Computed values

loss of one H atom from adsorbed CH<sub>3</sub>OH to the Ir(211) surface, leaving CH<sub>2</sub>OH* and H*, at a fluorine precoverage of 12.8 atoms per nm², 1.09 nm² cell / r2SCAN+rVV10//rev-vdW-DF2 (remark: the same calculation in rev-vdW-DF2 missed its lab check on clean surfaces' barriers) / activation barrier from the adsorbed reactant: 0.50 eV / reverse activation barrier from the separately adsorbed products: 0.45 eV / energy of the transition state less that on the clean surface, both relative to the gas: -0.23 eV
elementary step CHCHO* + * → HCO* + CH* on Rh(100) / optB88-vdW//rev-vdW-DF2 (remark: the same calculation in rev-vdW-DF2 missed its lab check) / activation barrier from the adsorbed reactant: 1.24 eV